Simulation summary

Within r2SCAN ΔSCF on r2SCAN+rVV10 geometries, a surface N atom (bonded to 2 Si, and to Al of the adsorbate; 1.4 Å below the adsorbate-free surface's top heavy atom) beside the adsorbed product of the step N-H* + AlMe2(OiPr) → N-AlMe(OiPr)* + CH4 on (0001) face of beta-Si3N4 bearing 6.0 NH2 and 6.0 NH species per square nanometre (coverage 0.67 per nm²) (remark: its lab check passed, but had no case like this; the product may have lower forms) is found to have a N 1s core ionization energy (relative to the vacuum level of the surface with no adsorbate, calibrated using one experimental peak) of 399.92 eV, a XPS chemical shift of N 1s from the substrate component of -0.50 eV, an initial-state contribution to the N 1s core-level shift relative to the substrate peak of -0.55 eV and a N 1s XPS shift due to final-state effects, measured from the substrate's own peak of 0.05 eV. An N atom (in C2H6NSn; bonded to 2 C and Sn) of the adsorbed product of the step O-H* + (O)2Sn(NMe2)2* → (O)3Sn(NMe2)* + HNMe2 (earlier: Sn(NMe2)4 binds at O-H and loses NMe2 as HNMe2, then the grafted group loses NMe2 as HNMe2 to another O-H) on amorphous SiO2 surface with OH at an areal density of 4.1 nm⁻² (coverage 0.69 per nm²) was studied in r2SCAN ΔSCF on r2SCAN+rVV10 geometries (remark: its lab check passed, but had no case like this; one small patch, and a learned potential made the glass; the surface is metastable, as it has a lower form; the product may have lower forms), where its N 1s core ionization energy (relative to the vacuum level of the surface with no adsorbate, calibrated using one experimental peak) equals 404.35 eV.